DFT results

formula; space group; functional; result
Ba2SnP2; P21/c; PET-MAD-S 1.6 (machine-learned potential); "Hill shear modulus 19.69 GPa; isotropic Young's modulus in the Voigt–Reuss–Hill (VRH) scheme 49.93 GPa; frequency of the highest optical mode at Γ in the computed cell 311.4 cm-1; ν (Hill average) 0.268; polycrystalline longitudinal sound velocity 3.624 km s⁻¹; transverse elastic wave velocity in the polycrystal 2.040 km s⁻¹"
monoclinic La₆Ru₂Zn; C2/m; MACE-MPA-0 (machine-learned potential); "Hill shear modulus 15.21 GPa; isotropic Young's modulus in the Voigt–Reuss–Hill (VRH) scheme 39.64 GPa; ν (Hill average) 0.303; polycrystalline longitudinal sound velocity 2.756 km s⁻¹; transverse elastic wave velocity in the polycrystal 1.464 km s⁻¹; Debye characteristic temperature from elastic data 159.2 K"
rhombohedral Ba₃MoO₆; R3̄; PET-MAD-S 1.6+D3(BJ) (machine-learned potential); "Hill shear modulus 23.72 GPa; isotropic Young's modulus in the Voigt–Reuss–Hill (VRH) scheme 65.56 GPa; elastic tensor component C11 132.5 GPa; elastic tensor component C12 69.95 GPa; elastic tensor component C13 75.62 GPa; elastic tensor component C33 126.7 GPa"
monoclinic Mn₂Pd₃Ag₅Au; Cm; PET-OMat-S (machine-learned potential); "Hill shear modulus 38.38 GPa; isotropic Young's modulus in the Voigt–Reuss–Hill (VRH) scheme 103.2 GPa; frequency of the highest optical mode at Γ in the computed cell 178.0 cm-1; enthalpy of mixing ΔH_mix from the C2/m end members Mn₂Pd₃Au₆ and Mn₂Pd₃Ag₆ -2.932 meV atom⁻¹; ν (Hill average) 0.344; polycrystalline longitudinal sound velocity 3.899 km s⁻¹"
tetragonal Sr₂MgZnBi₄; I4̄m2; SevenNet-0 (machine-learned potential); "Hill shear modulus 9.89 GPa; isotropic Young's modulus in the Voigt–Reuss–Hill (VRH) scheme 26.28 GPa; elastic tensor component C11 50.74 GPa; elastic tensor component C12 30.71 GPa; elastic tensor component C13 18.29 GPa; elastic tensor component C33 22.96 GPa"
orthorhombic CaZnO₂; Pnma; MACE-MPA-0 (machine-learned potential); "Hill shear modulus 54.41 GPa; isotropic Young's modulus in the Voigt–Reuss–Hill (VRH) scheme 137.7 GPa; ν (Hill average) 0.266; polycrystalline longitudinal sound velocity 6.092 km s⁻¹; transverse elastic wave velocity in the polycrystal 3.442 km s⁻¹; Debye characteristic temperature from elastic data 492.1 K"
monoclinic InGaAl₈As₄Sb₆; Pm; GGA-PBEsol; "Hill shear modulus 29.03 GPa; isotropic Young's modulus in the Voigt–Reuss–Hill (VRH) scheme 74.40 GPa; frequency of the highest optical mode at Γ in the computed cell 357.2 cm-1; enthalpy of mixing ΔH_mix from the R3m end members InAl₄As₂Sb₃ and GaAl₄As₂Sb₃ 0.615 meV atom⁻¹; ν (Hill average) 0.282; empirical-model Hv 4.383 GPa"
rhombohedral PtNi₂Si₄; R3̄m; PET-OMat-S (machine-learned potential); "Hill shear modulus 58.87 GPa; isotropic Young's modulus in the Voigt–Reuss–Hill (VRH) scheme 157.3 GPa; elastic tensor component C11 226.6 GPa; elastic tensor component C12 157.0 GPa; elastic tensor component C13 81.95 GPa; elastic tensor component C33 349.8 GPa"
tetragonal Rh₂CoAl₃; P4/mmm; MACE-MPA-0 (machine-learned potential); "Hill shear modulus 108.2 GPa; isotropic Young's modulus in the Voigt–Reuss–Hill (VRH) scheme 275.2 GPa; elastic tensor component C11 328.5 GPa; elastic tensor component C12 132.7 GPa; elastic tensor component C13 143.2 GPa; elastic tensor component C33 317.4 GPa"
rhombohedral Cd₂BiSbO₆; R3; SevenNet-l3i5 (machine-learned potential); "Hill shear modulus 35.94 GPa; isotropic Young's modulus in the Voigt–Reuss–Hill (VRH) scheme 96.65 GPa; elastic tensor component C11 188.0 GPa; elastic tensor component C12 108.9 GPa; elastic tensor component C13 65.51 GPa; elastic tensor component C33 121.1 GPa"
Sc4CoNi3; P4/mmm; PET-OMat-S (machine-learned potential); "Hill shear modulus 42.61 GPa; isotropic Young's modulus in the Voigt–Reuss–Hill (VRH) scheme 112.8 GPa; elastic tensor component C11 153.8 GPa; elastic tensor component C12 80.81 GPa; elastic tensor component C13 84.66 GPa; elastic tensor component C33 153.9 GPa"
cubic MgCd₃Te₄; P4̄3m; MACE-MPA-0+D3(BJ) (machine-learned potential); "Hill shear modulus 10.81 GPa; isotropic Young's modulus in the Voigt–Reuss–Hill (VRH) scheme 29.64 GPa; elastic tensor component C11 45.62 GPa; elastic tensor component C12 34.82 GPa; elastic tensor component C44 17.14 GPa; ν (Hill average) 0.371"